Calculated properties

Within HISS, substitutional manganese on the titanium site (Mn$_\text{Ti}$) in rutile TiO$_2$ (space group P4$_2$/mnm) (overall spin moment 4 μB when the defect charge is +1, 3 μB when it is 0) (remark: the same atoms are lower as another defect; depends on the cell's size; such values missed their lab check) is found to have a classical (Franck-Condon) emission energy for radiative electron capture at charge +1 of 2.00 eV.
Within DFT-r2SCAN, the zirconium–sulfur complex (Zr$_\text{Si}$–S$_\text{O}$) in quartz (SiO$_2$) (space group P3$_2$21) (spin magnetic moments of 1 and 0 μB in charge states +3 and +2, respectively, metastable in charge state +2) (remark: it has rearranged away from the named sites; an unsure charge correction; such energies were too low in their lab check) is found to have a classical (Franck-Condon) emission energy for radiative electron capture at charge +3 of 4.89 eV and an E$_{abs}$ for hole photoemission to the valence band from q = +3 (vertical) of 1.72 eV.
Within DD-r2SCAN, substitutional zinc on the yttrium site (Zn$_\text{Y}$) in cubic Y$_2$O$_3$ (6-fold O-coordinated Y site, mean distance 2.28 Å, total magnetic moment 2 μB for q = +1 and 1 μB for q = 0) (remark: the same atoms are lower as another defect; such values missed their lab check) is found to have a classical (Franck-Condon) emission energy for radiative electron capture at charge +1 of 3.89 eV and a vertical photoionization energy for electron emission from charge state 0 of 6.43 eV.
Within DFT-HSE06, Mg on C's site next to interstitial H in C (space group Fd-3m) (net spin 1 μB at charge 0 and 0 μB at charge -1) (remark: such energies were too low in their lab check) is found to have a classical (Franck-Condon) emission energy for radiative electron capture at charge 0 of 3.11 eV, a vertical photoionization energy for electron emission from charge state -1 of 3.39 eV, a vertical optical emission energy, defect to valence band, charge -1 before capture of 1.91 eV and an E$_{abs}$ for hole photoemission to the valence band from q = 0 (vertical) of 2.18 eV.